Formula  Space group  Case  Theory  Remark  Result
MnFe$_{3}$PtPd  -  (110)-oriented film, slab thickness of about 8 Å, surface indexed in the ordered cell  hybrid DFT (HSE06)  -  density of states within about 0.2 eV of the Fermi level 0.318 states/eV per atom; spin polarisation near the Fermi level -40.30 %; largest spin moment on one atom 4.123 μB
Y$_{2}$CoSi$_{2}$ (010) surface  C2/m, #12  6.1 Å thin film  hybrid DFT (HSE06)  -  density of states within about 0.2 eV of the Fermi level 0.419 states/eV per atom; spin polarisation near the Fermi level -27.93 %; largest spin moment on one atom 1.890 μB
AgCu$_{2}$Al$_{4}$ (100) surface  I4mm, #107  4.1 Å thin film  hybrid DFT (HSE06)  doubtful: the cell's symmetry or starting geometry may have kept it from a lower structure  density of states within about 0.2 eV of the Fermi level 0.270 states/eV per atom
BaIr$_{2}$GaSn  P4/nmm, #129  -  DFT-PBEsol  -  density of states within about 0.2 eV of the Fermi level 0.430 states/eV per atom; shear modulus (Hill average) 37.10 GPa; Young's modulus (Hill average) 100.3 GPa; elastic constant C11 165.1 GPa; elastic constant C12 74.24 GPa; elastic constant C13 96.06 GPa
Hf$_{2}$Mn$_{3}$Ga (10$\bar{1}$0) surface  P6$_{3}$/mmc, #194  12.7 Å thin film  DFT (r2SCAN)  -  density of states within about 0.2 eV of the Fermi level 0.798 states/eV per atom; spin polarisation near the Fermi level -32.61 %; largest spin moment on one atom 4.019 μB
Ba4CaZn  P4/mmm  -  vdW-DF2  -  density of states within about 0.2 eV of the Fermi level 1.558 states/eV per atom
TiSnSSe$_{3}$  Cm, #8  two-dimensional (2D) nanosheet, layer number N = 1  DFT (LDA)  -  density of states within about 0.2 eV of the Fermi level 0.250 states/eV per atom
HfNbInC  P$\bar{3}$m1, #164  -  DFT (r2SCAN)  -  density of states within about 0.2 eV of the Fermi level 0.282 states/eV per atom
ScAgGa (10$\bar{1}$0) surface  P$\bar{6}$2m, #189  6.4 Å thin film  r2SCAN+D3(BJ)  -  density of states within about 0.2 eV of the Fermi level 0.849 states/eV per atom
V$_{2}$IrC (11$\bar{2}$0) surface  R3m, #160  5.6 Å thin film  hybrid DFT (HSE06)  -  density of states within about 0.2 eV of the Fermi level 0.566 states/eV per atom
MgPd5Ag4  P4/mmm  (110) surface, 4.5 Å film  DFT-PBEsol  -  density of states within about 0.2 eV of the Fermi level 0.642 states/eV per atom
Zr2Co2Sn  P4/mbm  -  r2SCAN+rVV10  -  density of states within about 0.2 eV of the Fermi level 0.734 states/eV per atom